Computed values

At the PBE+D3(BJ) level, a sheet of TaIrTe4 in Pmn21 (2 layers) shows an electron work function of 4.32 eV. According to LDA, the VMoN₂ (112̄0) surface in No. 187 (5.6 Å thick layer) has an electron work function of 4.75 eV. According to GGA-PBE, the AuCu3-type ScIn₃ (111) surface in No. 221 (7.7 Å thick layer) has an electron work function of 4.02 eV. Measurements on Ag (phase not stated) find a work function of 4.26 eV (relatively uncertain value, photoemission). At the r²SCAN level, the hcp Ag (0001) surface in No. 194 (9.5 Å thick layer) shows an electron work function of 4.45 eV. According to r²SCAN, the (010) surface of ZrRuP in Pnma (3.9 Å film) has an electron work function of 3.98 eV. At the rev-vdW-DF2 level, a sheet of CdSiSeTe2 in R3m (2 layers) (remark: doubtful) shows an electron work function of 4.85 eV. According to RPBE, the MoReS₂Te₂ (110) surface in No. 44 (15.0 Å thick layer) has an electron work function of 4.44 eV. At the WC level, the (11-20) surface of O3-NaCoO2 in R-3m (7.2 Å film) shows an electron work function of 3.08 eV. At the GGA-PBE level, the (110) surface of CoN in F-43m (9.0 Å film) shows an electron work function of 5.04 eV. At the PBE+D3 level, a (111) slab of LiAl₃ (t ≈ 12 Å, outermost Al atoms replaced with In) shows an electron work function of 3.80 eV. According to rev-vdW-DF2, a freestanding sheet of PbSi₃C₃Sn in No. 160 (N = 2 layers) (remark: doubtful) has an electron work function of 4.80 eV. According to GGA-PBE, the Ti₂NP (112̄0) surface in No. 166 (6.4 Å thick layer) has an electron work function of 4.02 eV. According to GGA-PBEsol, the Mg₂PdZn (110) surface in No. 123 (6.8 Å thick layer) has an electron work function of 4.08 eV. At the SCAN level, Ga-site Ge (site 4 of 4) in a sheet of Ga₄Se₃S (1/16 substitution) (remark: doubtful) shows an electron work function of 4.23 eV. At the GGA-PBEsol level, the CsCl-type RuAl (110) surface (8.4 Å thick layer) shows an electron work function of 4.79 eV. At the revPBE level, the AgCuIn₄ (100) surface in No. 97 (6.8 Å thick layer) shows an electron work function of 3.83 eV.